| compound | case | functional | remark | result |
|---|---|---|---|---|
| splitting of the Si–Cl bond in SiH(SiH3)2–Cl (a cluster mimicking Si after halogen-based etching) by molecular water under aqueous conditions | 3 further explicit waters, in pure water, associative path | ωB97M-V/C-PCM//B3LYP-D4 | this method missed its lab check; the change with temperature is unreliable; rough, as its top isn't a saddle | log10 of the Eyring rate constant per bond (s⁻¹) in pure water at 80 °C 6.6; log10 of the Eyring rate constant per bond (s⁻¹) in pure water at 160 °C 6.5 |
| perovskite SrTiO3 with 4 Ca for Sr in 8 formula units | one quasi-random cell, (001) film clamped to the lattice of LaNiO3, space group Pm, pseudocubic axes a ≤ b | LDA | the same calculation in PBEsol on the r2SCAN+rVV10 structure missed its lab check; for one orientation of the dopants | optical dielectric constant ε_opt (E ∥ a) 6.21; ε∞ (E ∥ b) 6.25; ε∞ along c 5.77 |
| aqueous-phase scission of the silicon–nitrogen bond in Si(NH2)3-NHSi(CH3)3 (a molecular model for SiCN) by the OH⁻ ion | 3 further explicit waters, etchant at 1 mol/L, associative path | ωB97M-V/SMD//B3LYP-D4 | this method missed its lab check; ωB97M-V's Si-N barriers are far below those from measured etch rates | effective activation Gibbs energy at 25 °C (maximum rise above the lowest preceding minimum, reactants included) 71.5 kJ mol⁻¹; log₁₀(k_TST/s⁻¹) per bond (25 °C, [etchant] = 1 M) 0.3; log_10 of the per-bond second-order Eyring rate constant (M⁻¹ s⁻¹) at 25 °C in the dilute limit 0.3 |
| AlN glass | reaction Al-N + HCl → Al-Cl + H-N of one molecule with one Al-N bond, at one 1.86 Å bond picked for a low transition state and for a low product, with the attacked Al bonded to 4 N, and the leaving N to 4 Al at angles of 86°, 107° and 162° to the bond, in the product | r2SCAN+rVV10 | a learned potential made the glass; other bonds change too; the molecule falls apart with no barrier; the attacked bond doesn't fully break | Bader charge on the attacked Al atom 2.40 e; Bader charge q(N) of the leaving atom -2.16 e; net atomic charge of the molecule's Cl from Bader analysis -0.93 e; net atomic charge of the transferred H from Bader analysis 0.45 e |